First-principles data

Calculations on an O vacancy near the SiO$_2$/GaN interface, polar faces of GaN (1.1 Å into the amorphous SiO2 from interface 2, the N face, (000-1), of GaN against SiO2, total charge 0, reaction: Si-Si + HF → Si-F + H-Si) with HSE06 + transition-state theory with a kT/h prefactor (remark: one path at one site in one model; more than one step, with one saddle converged; not checked against measurements) yield a lg(k$_f$/s⁻¹), ZPE-corrected, at 125 °C of -11.0, a lg(k$_f$/s⁻¹), ZPE-corrected, at 400 °C of -1.0, a common logarithm of the zero-point-corrected back-reaction rate in s⁻¹ at 125 °C of -9.4 and a common logarithm of the zero-point-corrected back-reaction rate in s⁻¹ at 400 °C of -0.1.